At the RPBE level, Ti₂CGe MAX phase (P6₃/mmc) (uniaxially strained by -1.5% along [0001]) shows a density of electronic states g(E) within roughly 0.2 eV on either side of the Fermi level of 0.422 states/eV per atom, a strain energy of 2.365 meV/atom and a uniaxial stress (tension positive) of -3.603 GPa.